DFT results

isolated system of one neutral niobium atom and one neutral barium atom, b = 0 trajectory on the lowest electronic state found, as a function of relative translational energy / scalar-relativistic CCSD(T) (remark: not checked against measurements) / distance of closest approach at 1 eV: 2.135 Å / distance of closest approach at 3 eV: 1.998 Å / distance of closest approach at 10 eV: 1.788 Å / distance of closest approach at 30 eV: 1.547 Å / distance of closest approach at 100 eV: 1.255 Å / distance of closest approach at 300 eV: 0.979 Å
isolated system of one neutral calcium atom and one neutral mercury atom, b = 0 trajectory on the lowest electronic state found, as a function of relative translational energy / scalar-relativistic r2SCAN (remark: not checked against measurements) / distance of closest approach at 1 eV: 2.478 Å / distance of closest approach at 3 eV: 2.135 Å / distance of closest approach at 10 eV: 1.766 Å / distance of closest approach at 30 eV: 1.443 Å / distance of closest approach at 100 eV: 1.128 Å / distance of closest approach at 300 eV: 0.874 Å
isolated system of one neutral sulfur atom and one neutral tantalum atom, b = 0 trajectory on the lowest electronic state found, as a function of relative translational energy / scalar-relativistic LDA (remark: not checked against measurements) / distance of closest approach at 1000 eV: 0.576 Å / distance of closest approach at 3000 eV: 0.4077 Å
an isolated pair of neutral Mg and Ti atoms, lowest electronic state found, head-on collision, by centre-of-mass energy / scalar-relativistic PBE0 (remark: not checked against measurements) / distance of closest approach at 1000 eV: 0.4193 Å / distance of closest approach at 3000 eV: 0.2637 Å
isolated system of one neutral aluminum atom and one neutral selenium atom, b = 0 trajectory on the lowest electronic state found, as a function of relative translational energy / scalar-relativistic Hartree-Fock (remark: not checked against measurements) / distance of closest approach at 1 eV: 1.723 Å / distance of closest approach at 3 eV: 1.643 Å / distance of closest approach at 10 eV: 1.475 Å / distance of closest approach at 30 eV: 1.242 Å / distance of closest approach at 100 eV: 0.936 Å / distance of closest approach at 300 eV: 0.702 Å
isolated system of one neutral hydrogen atom and one neutral gallium atom, b = 0 trajectory on the lowest electronic state found, as a function of relative translational energy / scalar-relativistic LDA (remark: not checked against measurements) / distance of closest approach at 1000 eV: 0.1628 Å / distance of closest approach at 3000 eV: 0.0828 Å
an isolated pair of neutral B and Au atoms, lowest electronic state found, head-on collision, by centre-of-mass energy / scalar-relativistic MP2 (remark: not checked against measurements) / distance of closest approach at 1000 eV: 0.4269 Å / distance of closest approach at 3000 eV: 0.2795 Å
isolated system of one neutral sulfur atom and one neutral rubidium atom, b = 0 trajectory on the lowest electronic state found, as a function of relative translational energy / scalar-relativistic LDA (remark: not checked against measurements) / distance of closest approach at 1000 eV: 0.526 Å / distance of closest approach at 3000 eV: 0.3499 Å